GGA-PBEsol gives Mg2Zn3S2Se3 [Imm2, #44] a compression modulus of 62 GPa.

Stillinger-Weber (force field) gives Cd3Hg2STe4 [R3m, #160] a compression modulus of 46 GPa.

r²SCAN gives Sr2Au3ZnGa4 [P-4m2] a compression modulus of 74 GPa.

r²SCAN predicts that intermetallic La2Zn5Ga3 [P-4m2, #115] has a compression modulus of 78 GPa.

AM05 predicts that the cadmium magnesium zinc sulfide CdMg2ZnS4 [P3m1, #156] has a compression modulus of 59 GPa.

GGA-PBEsol gives intermetallic AuAg2Sn4 [C2/m, #12] a compression modulus of 76 GPa.

MACE-MPA-0 (machine-learned potential) predicts that the strontium vanadium oxide SrV2O5 [Pmmn, #59] has a compression modulus of 65 GPa.

r2SCAN+rVV10 gives the iridium zirconium telluride IrZrTe4 [P2/m, #10] a compression modulus of 29 GPa.